* CaGeSeO$_6$ [#163]: r2SCAN electron density of states mass 0.63 m_e, effective density of conduction states at 300 K 1.3e+19 per cm³, distance to the next conduction band 0.38 eV, hole mass 8.3 m_e, hole density of states mass 24 m_e, effective density of valence states at 300 K 2.9e+21 per cm³
* InSb3(PO4)6 [Pc]: r2SCAN electron density of states mass 0.73 m_e, effective density of conduction states at 300 K 1.6e+19 per cm³, distance to the next conduction band 0.36 eV, hole mass 12 m_e, hole density of states mass 11 m_e, effective density of valence states at 300 K 8.9e+20 per cm³
* Al$_2$Ca$_3$N$_4$ [#15]: r2SCAN electron density of states mass 1.5 m_e, effective density of conduction states at 300 K 4.4e+19 per cm³, distance to the next conduction band 0.29 eV, hole mass 1.1 m_e, hole density of states mass 1.8 m_e, effective density of valence states at 300 K 6.2e+19 per cm³
* SnHg$_3$O$_2$F$_6$ [#164]: r²SCAN+rVV10 electron density of states mass 0.63 m_e, effective density of conduction states at 300 K 1.3e+19 per cm³, distance to the next conduction band 4.02 eV, hole mass 4.0 m_e, hole density of states mass 4.4 m_e, effective density of valence states at 300 K 2.3e+20 per cm³
* PaKGeO$_5$ [#15]: r2SCAN electron density of states mass 34 m_e, effective density of conduction states at 300 K 4.9e+21 per cm³, distance to the next conduction band 0.00 eV, hole mass 2.9 m_e, hole density of states mass 7.7 m_e, effective density of valence states at 300 K 5.4e+20 per cm³
* FeTl$_2$Cl$_4$ [#4]: r²SCAN+U+rVV10 electron density of states mass 16 m_e, effective density of conduction states at 300 K 1.5e+21 per cm³, distance to the next conduction band of its spin 0.17 eV, hole mass 12 m_e, hole density of states mass 10 m_e, effective density of valence states at 300 K 8.2e+20 per cm³
* AgK$_3$Ge$_4$ [#59]: r2SCAN electron density of states mass 0.92 m_e, effective density of conduction states at 300 K 2.2e+19 per cm³, distance to the next conduction band 0.00 eV, hole mass 0.42 m_e, hole density of states mass 1.8 m_e, effective density of valence states at 300 K 6.1e+19 per cm³
* RuCdKCl$_6$ [#149]: r²SCAN+rVV10 electron density of states mass 6.6 m_e, effective density of conduction states at 300 K 4.3e+20 per cm³, distance to the next conduction band of its spin 1.38 eV, hole mass 10 m_e, hole density of states mass 10 m_e, effective density of valence states at 300 K 8.3e+20 per cm³
* C12H15ClO3 [P-1]: r²SCAN+rVV10 electron density of states mass 11 m_e, effective density of conduction states at 300 K 8.6e+20 per cm³, distance to the next conduction band 0.28 eV, hole mass 26 m_e, hole density of states mass 15 m_e, effective density of valence states at 300 K 1.5e+21 per cm³
* HgBaKAs [#216]: r²SCAN+rVV10 electron density of states mass 1.2 m_e, effective density of conduction states at 300 K 3.2e+19 per cm³, distance to the next conduction band 1.30 eV, hole mass 0.45 m_e, hole density of states mass 2.1 m_e, effective density of valence states at 300 K 7.8e+19 per cm³
* Ra2UTiO6 [I4/mmm]: r²SCAN+U electron density of states mass 7.2 m_e, effective density of conduction states at 300 K 4.8e+20 per cm³, distance to the next conduction band of its spin 0.00 eV, hole mass 45 m_e, hole density of states mass 26 m_e, effective density of valence states at 300 K 3.4e+21 per cm³
* LiN$_3$O$_4$·2H$_2$O [#15]: r²SCAN+rVV10 electron density of states mass 23 m_e, effective density of conduction states at 300 K 2.8e+21 per cm³, distance to the next conduction band 0.00 eV, hole mass 14 m_e, hole density of states mass 16 m_e, effective density of valence states at 300 K 1.6e+21 per cm³
* C8H18Cu3N12O6S2 [P-1]: r²SCAN+rVV10 electron density of states mass 10 m_e, effective density of conduction states at 300 K 8.3e+20 per cm³, distance to the next conduction band of its spin 0.12 eV, distance to the conduction bottom of the other spin 2.61 eV, hole mass 8.0 m_e, hole density of states mass 3.8 m_e
* GaKBr$_4$ [#161]: r²SCAN+rVV10 electron density of states mass 0.58 m_e, effective density of conduction states at 300 K 1.1e+19 per cm³, distance to the next conduction band 0.34 eV, hole mass 11 m_e, hole density of states mass 8.1 m_e, effective density of valence states at 300 K 5.8e+20 per cm³
* U$_2$YRb$_3$Te$_6$ [#12]: r²SCAN+rVV10 electron density of states mass 0.76 m_e, effective density of conduction states at 300 K 1.7e+19 per cm³, distance to the next conduction band of its spin 0.22 eV, distance to the conduction bottom of the other spin 0.29 eV, hole mass 7.5 m_e, hole density of states mass 9.0 m_e
* TiUBaO$_6$ [#14]: r2SCAN electron density of states mass 31 m_e, effective density of conduction states at 300 K 4.2e+21 per cm³, distance to the next conduction band 0.00 eV, hole mass 1.7 m_e, hole density of states mass 1.7 m_e, effective density of valence states at 300 K 5.8e+19 per cm³